Calculated properties

[DFT (PBEsol)] tetragonal YScInN₃ (I4mm, #107): ΔHf = -1.22 eV per atom
[PET-OMat-S (machine-learned potential)] fluorite-type iron disilicide: ΔHf = -0.25 eV per atom; vs measured: FeSi2 (Cmce): formation enthalpy -18.6 kcal/mol (298 K)
[DFT (PBEsol)] tetragonal CaCu₂GeSe₄ (I-4, #82): ΔHf = -0.56 eV per atom
[AM05] orthorhombic RuNbO₄ (Cmmm, #65) (remark: doubtful: it includes the strain energy of another functional's geometry): ΔHf = -1.76 eV per atom
[DFT (PBEsol)] AlInN2 (Pm), Pm order with 56% unlike pairs (remark: doubtful: the cells may differ in a second way, such as a distortion that only some of them made, so their differences needn't come from the stated change): ΔHf = -0.47 eV per atom
[DFT (PBEsol)] B2 AuZn: ΔHf = -0.22 eV per atom; vs measured: formation enthalpy -46.1 kJ/mol (298 K)
[PBE+U] orthorhombic La₂MnSbO₇ (Imma, #74): ΔHf = -2.92 eV per atom
[DFT (PBEsol)] monoclinic In₄Ga₂As₃Sb₃ (C2, #5): ΔHf = -0.15 eV per atom
[DFT (r2SCAN)] monoclinic Ni₃Cd₃Se₄ (Pm, #6) (remark: doubtful: it includes the strain energy of another functional's geometry): ΔHf = -0.25 eV per atom
[SevenNet-0 (machine-learned potential)] HfZrO4 (Cmmm): ΔHf = -3.45 eV per atom
[DFT-LDA] orthorhombic Zn₅S₃SeTe (Imm2, #44): ΔHf = -0.75 eV per atom
[DFT (PBEsol)] tetragonal KWN₂F (P4/mmm, #123): ΔHf = -0.91 eV per atom